DFT results

Compound  Case  Functional  Remark  Result
adsorbate-free monoclinic HfO2(001) surface  ordered monolayer of the phosphonic acid C11H26NO3P (R-PO(OH)2 → RPO3H* + H*, R = 11-aminoundecyl, H* on a surface anion), surface density 2.53 molecules per nm², 2 in each cell  rev-vdW-DF2  not checked against measurements; the surface may rebuild to a lower form; protons moved, so the layer isn't quite the equation's product; includes a rearrangement of the surface  reaction energy per molecule (from the uncoated surface and the gas, negative if favourable) -4.60 eV; reaction energy per area (from the uncoated surface and the gas, negative if favourable) -11.6 eV/nm²
bare tetragonal SrTiO3(001), TiO2-ended  ordered monolayer of the amine C10H6F17N (R-NH2 → RNH2*, R = 1H,1H,2H,2H-perfluorodecyl), surface density 2.2 molecules per nm², 2 in each cell  r²SCAN+rVV10 on rev-vdW-DF2 geometries  not checked against measurements  reaction energy per molecule (from the uncoated surface and the gas, negative if favourable) -2.25 eV
bare (10-10)-oriented GaN surface  ordered monolayer of the alcohol C8H18O (R-OH → RO* + H*, R = octyl, H* on a surface anion), surface density 4.06 molecules per nm², 2 in each cell  BEEF-vdW on rev-vdW-DF2 geometries  not checked against measurements  reaction energy per molecule (from the uncoated surface and the gas, negative if favourable) -2.72 eV
clean aluminum (111) surface  ordered monolayer of the alcohol C4H10O (R-OH → RO* + ½ H2, R = butyl), surface density 4.84 molecules per nm², 1 in each cell  BEEF-vdW on rev-vdW-DF2 geometries  not checked against measurements; a thicker slab binds a little more weakly  reaction energy per molecule (from the uncoated surface and the gas, negative if favourable) -1.13 eV
hydroxylated α-Al2O3(0001) slab with 15.3 bridging OH per nm² of surface  ordered monolayer of the aminosilane C15H33NSi (O-H* + R-SiMe2(NMe2) → O-SiMe2R* + HNMe2, R = undec-10-enyl), surface density 2.56 molecules per nm², 2 in each cell  BEEF-vdW on rev-vdW-DF2 geometries  not checked against measurements  reaction energy per molecule (from the uncoated surface and the gas, negative if favourable) -0.65 eV
adsorbate-free monoclinic ZrO2(001) surface  ordered monolayer of the carboxylic acid C19H38O2 (R-COOH → RCOO* + H*, R = octadecyl, H* on a surface anion), surface density 2.48 molecules per nm², 2 in each cell  optB88-vdW on rev-vdW-DF2 geometries  not checked against measurements; the surface may rebuild to a lower form; includes a rearrangement of the surface  reaction energy per molecule (from the uncoated surface and the gas, negative if favourable) -4.39 eV
clean β-Ga2O3(010)  ordered monolayer of the carboxylic acid C7H6O2 (R-COOH → RCOO* + H*, R = phenyl, H* on a surface anion), surface density 4.37 molecules per nm², 3 in each cell  rev-vdW-DF2  not checked against measurements; the uncoated surface has a lower, rebuilt form  reaction energy per molecule (from the uncoated surface and the gas, negative if favourable) -2.67 eV; reaction energy per area (from the uncoated surface and the gas, negative if favourable) -11.7 eV/nm²
adsorbate-free θ-phase TaN(0001) with Ta as the top layer  ordered monolayer of the amine C4H11N (R-NH2 → RNH2*, R = butyl), surface density 3.84 molecules per nm², 2 in each cell  BEEF-vdW on rev-vdW-DF2 geometries  not checked against measurements; the uncoated surface has a lower, rebuilt form  reaction energy per molecule (from the uncoated surface and the gas, negative if favourable) -1.02 eV
bare (100)-oriented TiC surface  ordered monolayer of the carboxylic acid C7H6O2 (R-COOH → RCOO* + ½ H2, R = phenyl), surface density 3.06 molecules per nm², 2 in each cell  optB88-vdW on rev-vdW-DF2 geometries  not checked against measurements  reaction energy per molecule (from the uncoated surface and the gas, negative if favourable) -1.51 eV
clean TiO2 anatase (101)  ordered monolayer of the thiol C6H6S (R-SH → RS* + H*, R = phenyl, H* on a surface anion), surface density 5.17 molecules per nm², 2 in each cell  optB88-vdW on rev-vdW-DF2 geometries  not checked against measurements; not every molecule is bonded to the surface; protons moved, so the layer isn't quite the equation's product  reaction energy per molecule (from the uncoated surface and the gas, negative if favourable) -0.96 eV
clean rhenium (0001) surface  ordered monolayer of the phosphonic acid C8H19O3P (R-PO(OH)2 → RPO3H* + ½ H2, R = octyl), surface density 4.36 molecules per nm², 2 in each cell  r²SCAN+rVV10 on rev-vdW-DF2 geometries  not checked against measurements  reaction energy per molecule (from the uncoated surface and the gas, negative if favourable) -3.15 eV; work function of the uncoated surface 5.17 eV
clean tantalum (110) surface  ordered monolayer of the phosphonic acid C7H9O3P (R-PO(OH)2 → RPO3H* + ½ H2, R = benzyl), surface density 4.35 molecules per nm², 2 in each cell  r²SCAN+rVV10 on rev-vdW-DF2 geometries  not checked against measurements  reaction energy per molecule (from the uncoated surface and the gas, negative if favourable) -3.69 eV; work function of the uncoated surface 5.00 eV
clean tungsten (110) surface  ordered monolayer of the carboxylic acid C19H38O2 (R-COOH → RCOO* + ½ H2, R = octadecyl), surface density 4.72 molecules per nm², 1 in each cell  rev-vdW-DF2  not checked against measurements; a carboxylate has bent over, and binds through its carbon too  reaction energy per molecule (from the uncoated surface and the gas, negative if favourable) -3.67 eV; reaction energy per area (from the uncoated surface and the gas, negative if favourable) -17.3 eV/nm²
hydroxylated rutile SnO2(110), with 4.7 terminal OH and 4.7 bridging OH per nm²  ordered monolayer of the aminosilane C14H16F17NSi (O-H* + R-SiMe2(NMe2) → O-SiMe2R* + HNMe2, R = 1H,1H,2H,2H-perfluorodecyl), surface density 2.33 molecules per nm², 1 in each cell  rev-vdW-DF2  not checked against measurements; sensitive to the slab's thickness  reaction energy per molecule (from the uncoated surface and the gas, negative if favourable) -1.28 eV; reaction energy per area (from the uncoated surface and the gas, negative if favourable) -3.0 eV/nm²
clean silver (111) surface  ordered monolayer of the sulfonic acid C10H5F17O3S (R-SO3H → RSO3* + ½ H2, R = 1H,1H,2H,2H-perfluorodecyl), surface density 3.47 molecules per nm², 1 in each cell  r²SCAN+rVV10 on rev-vdW-DF2 geometries  not checked against measurements  reaction energy per molecule (from the uncoated surface and the gas, negative if favourable) -2.08 eV; work function of the uncoated surface 4.56 eV
bare AlN(10-10)  ordered monolayer of the thiol C6H6S (R-SH → RS* + H*, R = phenyl, H* on a surface anion), 3.24 molecules per nm², 1 per cell  r²SCAN+rVV10 on rev-vdW-DF2 geometries  not checked against measurements  reaction energy per molecule (from the uncoated surface and the gas, negative if favourable) -3.54 eV
clean platinum (111) surface  ordered monolayer of the alcohol C10H5F17O (R-OH → RO* + ½ H2, R = 1H,1H,2H,2H-perfluorodecyl), surface density 2.5 molecules per nm², 1 in each cell  r²SCAN+rVV10 on rev-vdW-DF2 geometries  not checked against measurements  reaction energy per molecule (from the uncoated surface and the gas, negative if favourable) -0.43 eV; work function of the uncoated surface 5.84 eV
bare (110)-oriented RuAl surface  ordered monolayer of the amine C18H39N (R-NH2 → RNH2*, R = octadecyl), surface density 3.19 molecules per nm², 2 in each cell  rev-vdW-DF2  not checked against measurements; r2SCAN+rVV10's magnetism here may be an artefact  reaction energy per molecule (from the uncoated surface and the gas, negative if favourable) -2.62 eV; reaction energy per area (from the uncoated surface and the gas, negative if favourable) -8.3 eV/nm²; work function of the uncoated surface 4.96 eV
bare (100)-oriented MgO surface  ordered monolayer of the thiol C12H26S (R-SH → RS* + H*, R = dodecyl, H* on a surface anion), surface density 4.55 molecules per nm², 2 in each cell  r²SCAN+rVV10 on rev-vdW-DF2 geometries  not checked against measurements; protons moved, so the layer isn't quite the equation's product  reaction energy per molecule (from the uncoated surface and the gas, negative if favourable) -1.59 eV
bare (100)-oriented ZrN surface  ordered monolayer of the carboxylic acid C13H26O2 (R-COOH → RCOO* + ½ H2, R = dodecyl), surface density 4.77 molecules per nm², 1 in each cell  r²SCAN+rVV10 on rev-vdW-DF2 geometries  not checked against measurements  reaction energy per molecule (from the uncoated surface and the gas, negative if favourable) -4.08 eV; work function of the uncoated surface 2.28 eV
Si(110), with one H on each top Si atom  ordered monolayer of the alkyne C10H18 (Si-H* + R-C≡CH → Si-CH=CHR*, R = octyl), 4.79 molecules per nm², 2 per cell  BEEF-vdW on rev-vdW-DF2 geometries  not checked against measurements  reaction energy per molecule (from the uncoated surface and the gas, negative if favourable) -2.34 eV
bare Ni(111)  ordered monolayer of the amine C4H11N (R-NH2 → RNH2*, R = butyl), 5.5 molecules per nm², 2 per cell  rev-vdW-DF2  not checked against measurements  reaction energy per molecule (from the uncoated surface and the gas, negative if favourable) -1.01 eV; reaction energy per area (from the uncoated surface and the gas, negative if favourable) -5.5 eV/nm²; work function of the uncoated surface 5.37 eV
4H-SiC(0001), with one OH on each top Si atom  ordered monolayer of the aminosilane C16H37NSi (O-H* + R-SiMe2(NMe2) → O-SiMe2R* + HNMe2, R = dodecyl), 2.04 molecules per nm², 1 per cell  optB88-vdW on rev-vdW-DF2 geometries  not checked against measurements; on the hexagonally stacked one of this polytype's two terraces  reaction energy per molecule (from the uncoated surface and the gas, negative if favourable) -1.65 eV
bare WC(0001), ending in W  ordered monolayer of the thiol C8H18S (R-SH → RS* + ½ H2, R = octyl), surface density 5.47 molecules per nm², 2 in each cell  rev-vdW-DF2  not checked against measurements  reaction energy per molecule (from the uncoated surface and the gas, negative if favourable) -2.78 eV; reaction energy per area (from the uncoated surface and the gas, negative if favourable) -15.2 eV/nm²; work function of the uncoated surface 5.11 eV
bare wurtzite ZnO(10-10)  ordered monolayer of the sulfonic acid C4H10O3S (R-SO3H → RSO3* + H*, R = butyl, H* on a surface anion), 2.98 molecules per nm², 1 per cell  BEEF-vdW on rev-vdW-DF2 geometries  not checked against measurements  reaction energy per molecule (from the uncoated surface and the gas, negative if favourable) -2.83 eV
clean rhodium (111) surface  ordered monolayer of the phosphonic acid C6H7O3P (R-PO(OH)2 → RPO3H* + ½ H2, R = phenyl), surface density 4.6 molecules per nm², 2 in each cell  r²SCAN+rVV10 on rev-vdW-DF2 geometries  not checked against measurements  reaction energy per molecule (from the uncoated surface and the gas, negative if favourable) -2.11 eV; work function of the uncoated surface 5.25 eV
unpassivated (0001) face of hexagonal La2O3  ordered monolayer of the sulfonic acid C12H26O3S (R-SO3H → RSO3* + H*, R = dodecyl, H* on a surface anion), surface density 2.99 molecules per nm², 2 in each cell  BEEF-vdW on rev-vdW-DF2 geometries  not checked against measurements; includes a rearrangement of the surface  reaction energy per molecule (from the uncoated surface and the gas, negative if favourable) -3.04 eV
clean tetragonal W2N(001) with the β-Mo2N structure  ordered monolayer of the amine C12H27N (R-NH2 → RNH2*, R = dodecyl), surface density 3.64 molecules per nm², 2 in each cell  optB88-vdW on rev-vdW-DF2 geometries  not checked against measurements; the uncoated surface has a lower, rebuilt form  reaction energy per molecule (from the uncoated surface and the gas, negative if favourable) -2.72 eV
bare Au(111)  ordered monolayer of the alcohol C10H5F17O (R-OH → RO* + ½ H2, R = 1H,1H,2H,2H-perfluorodecyl), 2.75 molecules per nm², 1 per cell  rev-vdW-DF2  not checked against measurements; without the herringbone reconstruction  reaction energy per molecule (from the uncoated surface and the gas, negative if favourable) 0.19 eV; reaction energy per area (from the uncoated surface and the gas, negative if favourable) 0.5 eV/nm²; work function of the uncoated surface 5.47 eV
bare (100)-oriented TiN surface  ordered monolayer of the phosphonic acid C7H9O3P (R-PO(OH)2 → RPO3H* + ½ H2, R = benzyl), surface density 3.74 molecules per nm², 1 in each cell  optB88-vdW on rev-vdW-DF2 geometries  not checked against measurements  reaction energy per molecule (from the uncoated surface and the gas, negative if favourable) -3.82 eV
bare Pd(111)  ordered monolayer of the thiol C6H6S (R-SH → RS* + ½ H2, R = phenyl), 5.09 molecules per nm², 2 per cell  rev-vdW-DF2  not checked against measurements; r2SCAN+rVV10's magnetism here may be an artefact  reaction energy per molecule (from the uncoated surface and the gas, negative if favourable) -1.63 eV; reaction energy per area (from the uncoated surface and the gas, negative if favourable) -8.3 eV/nm²; work function of the uncoated surface 5.59 eV
bare (110)-oriented NiAl surface  ordered monolayer of the thiol C11H24S (R-SH → RS* + ½ H2, R = undecyl), surface density 4.33 molecules per nm², 1 in each cell  optB88-vdW on rev-vdW-DF2 geometries  not checked against measurements  reaction energy per molecule (from the uncoated surface and the gas, negative if favourable) -2.35 eV